Simulation summary

compound & space group & case & method & remark & result \\
\hline
Cs2K2NiO4 & Cm & - & DFT (LDA) & doubtful: it includes the strain energy of another functional's geometry & E_mix (ref. Cs4NiO4 and K4NiO4, both C2/m) 27.02 meV atom⁻¹ \\
Hf4NbCN4 & Cm & neutral Nb-on-Hf antisite (site 4 of 4), 30-atom host supercell & MS-PBEl & - & near-Fermi-level density of states (DOS, window half-width ≈ 0.4 eV) 0.298 states/eV per atom \\
NiAu4Cu5 & P4/mmm & - & DFT-PBEsol & - & ΔEf -0.03 eV/atom \\
Hf2Ti2Ni4Si3Ge & Cm & - & mBEEF & doubtful: it includes the strain energy of another functional's geometry & E_mix (ref. HfTiNi2Si2 and HfTiNi2Ge2, both R3m) 2.210 meV atom⁻¹ \\
Ga2Ti2O7 & P21/c & Zn incorporated on the Ga sublattice, 1-in-8 replacement & RS-DDH & - & calculated occupied-unoccupied gap 3.015 eV; net μ_spin per cell 1 Bohr magnetons; maximum atom-resolved spin moment 0.750 Bohr magnetons \\
Mg5RhAg & P4/mmm & neutral Mg vacancy (11-fold site), 28-atom cell, from the pure elements & mBEEF & doubtful: it includes the strain energy of another functional's geometry & formation energy E_f 0.60 eV \\
Sr3CaO4 & Pm-3m & F substituting for O (next to 6 Sr), 1 in 16 & r2SCAN+D4 & doubtful: the moment doesn't fit the electron count, so bands are partly filled on this k-mesh & net μ_spin per cell 0.769 Bohr magnetons; maximum atom-resolved spin moment 0.025 Bohr magnetons \\
MgCdCuZn3O6 & P3 & - & MVS & - & magnetic moment per atom 0.08 Bohr magnetons per atom \\